Simulation summary

Crystal & Space group & System & Theory & Remark & Result \\
\hline
Rh3Sn4 & R-3m & - & SevenNet-l3i5 (machine-learned potential) & without LO-TO splitting & top optical phonon 173 cm-1 \\
Pd2CoCuIn8 & No. 139 & - & HSE06 hybrid DFT & - & volume 21.0 Å³/atom \\
Ba3SrPd2Ag6Ga8 & No. 42 & - & PET-MAD-S 1.6 (machine-learned potential) & - & transverse speed of sound in a polycrystal 1.713 km/s; elastic Debye temperature 202.8 K \\
Ga2AlN2P & Imm2 & (100) surface, 10.2 Å film & GAM & - & electron affinity 3.60 eV \\
TaRu3 & No. 194 & - & PBEsol+DMFT & - & largest lasting moment of a d shell in the paramagnet 0.127 μB; largest instantaneous moment of a d shell 1.537 μB; mass enhancement of the quasiparticles 1.164 \\
(001)-oriented MgZnS2 surface & No. 62 & 13.7 Å film & HSE06 hybrid DFT & - & computed band gap 3.31 eV \\
Pt4AgTe8 & I-4m2 & - & LAK & - & density of states within about 0.4 eV of the Fermi level 0.392 states/eV per atom \\
NbSnS3Se & No. 156 & N-for-S substitution (N_S) (site 6 of 6), 1 in 18 & SevenNet-0 (machine-learned potential) & doubtful: it includes the strain energy of another functional's geometry & substitution energy 0.28 eV \\
Ti2NbSn & No. 123 & Hf-for-Ti substitution (Hf_Ti), 1 in 16 & r2SCAN meta-GGA & - & density of states within about 0.4 eV of the Fermi level 0.833 states/eV per atom \\
WMoS2Se2 & No. 26 & - & PET-OMat-S+D3(BJ) (machine-learned potential) & - & shear modulus (Hill average) 36.61 GPa; Young's modulus (Hill average) 90.11 GPa; Poisson's ratio (Hill average) 0.231 \\
Sc3NiAu2 & No. 164 & - & r2SCAN meta-GGA & - & lattice constant a 4.679 Å; lattice constant c 11.56 Å \\
CsCl-type TiRu & - & - & WC & - & density of states within about 0.4 eV of the Fermi level 0.299 states/eV per atom \\
(110)-oriented Nb4Mo surface & No. 87 & 20.6 Å film & HSE12 & - & density of states within about 0.2 eV of the Fermi level 0.808 states/eV per atom \\
(10-10)-oriented ScPd2Ga surface & No. 194 & 3.7 Å film & r2SCAN+SOC & - & work function 3.90 eV \\
UNiSb2 & No. 129 & - & vdW-DF2 & - & net moment 0.42 μB/atom \\
Ta3NbPd8 & No. 71 & - & GGA-PBEsol & doubtful: it relaxed to a cell whose proportions differ from the given one's by over 8% & bulk modulus 228 GPa \\